First-principles data

r²SCAN+U gives Li2CrCl4 in C2/c an rms vibrational amplitude of Li in the a direction at 298 K of 0.160 Å, a Li rms displacement from equilibrium along b, ⟨u_b²⟩^(1/2), at 298 K of 0.161 Å, an rms displacement of Li along c at 298 K of 0.172 Å, an rms vibrational amplitude of Cr in the a direction at 298 K of 0.116 Å, a Cr rms displacement from equilibrium along b, ⟨u_b²⟩^(1/2), at 298 K of 0.116 Å and an rms displacement of Cr along c at 298 K of 0.136 Å.
HSE06 predicts that CaAg$_2$F$_8$ in I422, No. 97 has an electronic part of the relative permittivity (ε$_{el}$) of 2.58, an index of refraction of 1.61, a Δn of 0.071, a sub-bandgap reflectance of 0.054 and an electronic polarizability volume of 13.2 Å³ per formula unit.